Simulation summary

LiCuZnHfS4 [P222]
functional: DFT (PBEsol)
hole conductivity effective mass (directional harmonic mean): 1.306 m0

Ge2S3H2 [R-3]
functional: r2SCAN+D3(BJ)
remark: doubtful: two programs disagree under rev-vdW-DF2
hole conductivity effective mass (directional harmonic mean): 6.759 m0

GdMgAsO [P4/nmm]
functional: v2-sregTM
hole conductivity effective mass (directional harmonic mean): 0.498 m0
maximum site-projected spin moment: 6.787 μB

ZnAs2Te [R3m], +1% isotropic strain within the (0001) plane
functional: r2SCAN+D4
hole conductivity effective mass (directional harmonic mean): 0.280 m0
strain energy: 1.679 meV/atom
mean biaxial stress (tension positive): 1.114 GPa

CSe2 [P42/mnm], +0.75% shear strain between [110] and [001]
functional: rev-vdW-DF2
remark: doubtful
hole conductivity effective mass (directional harmonic mean): 0.945 m0

ZrSn2PtS8 [P3m1]
functional: r2SCAN+rVV10
hole conductivity effective mass (directional harmonic mean): 2.226 m0

ScHfTaO6 [P-31c]
functional: LDA+U
hole conductivity effective mass (directional harmonic mean): 1.127 m0

elemental sulfur (S) [C2/c]
functional: TM
hole conductivity effective mass (directional harmonic mean): 0.641 m0

SbN2F5 [Immm]
functional: TASK
remark: doubtful
hole conductivity effective mass (directional harmonic mean): 7.440 m0

LuBiO3 [R3c]
functional: optB88-vdW
remark: doubtful
hole conductivity effective mass (directional harmonic mean): 2.204 m0

MgHg4Zn3Se8 [P3m1]
functional: r2SCAN meta-GGA
hole conductivity effective mass (directional harmonic mean): 0.128 m0

TiMo2S8 [P-3m1]
functional: r2SCAN+D3(BJ)
hole conductivity effective mass (directional harmonic mean): 0.678 m0

MgMoN2 [P63/mmc], -1.5% isotropic strain within the (0001) plane
functional: DFT-LDA
hole conductivity effective mass (directional harmonic mean): 0.442 m0

C2H5N11O2 [P-1], at 3 GPa
functional: r2SCAN+D3(BJ)
remark: doubtful
hole conductivity effective mass (directional harmonic mean): 9.317 m0

SiCl2F3I [Cmce], at 0.5 GPa
functional: rVV10
hole conductivity effective mass (directional harmonic mean): 1.238 m0

wolframite-type zinc tungsten oxide, cell parameters taken from MnWO4
functional: r2SCAN meta-GGA
remark: doubtful
hole conductivity effective mass (directional harmonic mean): 1.709 m0

Ba4Hf3O10 [I4/mmm], under uniaxial strain of -3% in the [001] direction
functional: DFT (PBEsol)
remark: doubtful
hole conductivity effective mass (directional harmonic mean): 2.055 m0

Mg3La2LuN3O3 [C2/m]
functional: HISS
remark: doubtful
hole conductivity effective mass (directional harmonic mean): 0.634 m0

K2PuCl6 [P-3m1]
functional: DFT (PBEsol)
remark: doubtful: the gap is so narrow that the bands may be inverted
hole conductivity effective mass (directional harmonic mean): 4.526 m0

C6H12N2S4 [P-1]
functional: r2SCAN+D3(BJ)
remark: doubtful
hole conductivity effective mass (directional harmonic mean): 2.185 m0

sodium hydroselenide (NaHSe) [P21/m], shear strain of +1.5% between the [001] and [010] directions
functional: GLLB-SC
hole conductivity effective mass (directional harmonic mean): 0.897 m0

CoGaO3 [P63/mmc]
functional: SCAN
hole conductivity effective mass (directional harmonic mean): 4.917 m0

C20H8O2 [P21/c]
functional: HSE06+D3
remark: doubtful
hole conductivity effective mass (directional harmonic mean): 3.383 m0

β-stannous sulfide, +2% isotropic strain within the (010) plane
functional: r2SCAN meta-GGA
hole conductivity effective mass (directional harmonic mean): 0.151 m0
strain energy: 6.906 meV/atom
mean biaxial stress (tension positive): 2.207 GPa
lab value: unstrained SnS (orthorhombic, Pnma): hole mass = 0.95 m_e (density-of-states)